With r2SCAN+rVV10, for the best-conducting or the mean polarisation, we obtain for tetragonal potassium copper selenide K₂Cu₃Se₃ (P4/nmm) a ħω_p of the lowest plasmon (most conductive polarisation or polarisation average) of 1.20 eV.
With r2SCAN, for the best-conducting or the mean polarisation, we obtain for tetragonal lithium tin germanide Li₃SnGe₂ (I4₁/a) (remark: above a zero of ε1 at 0.28 eV that is too damped to count) a ħω_p of the lowest plasmon (most conductive polarisation or polarisation average) of 14.13 eV.
Calculations on trigonal Zr₂NTe₂ (P3̄m1) with r2SCAN, for the best-conducting or the mean polarisation (remark: above a zero of ε1 at 2.32 eV that is too damped to count) yield a ħω_p of the lowest plasmon (most conductive polarisation or polarisation average) of 17.59 eV.
With r2SCAN, for the best-conducting or the mean polarisation, we obtain for cubic potassium barium tantalum oxide KBa₃Ta₄O₁₂ (Im3̄m) a ħω_p of the lowest plasmon (most conductive polarisation or polarisation average) of 2.11 eV.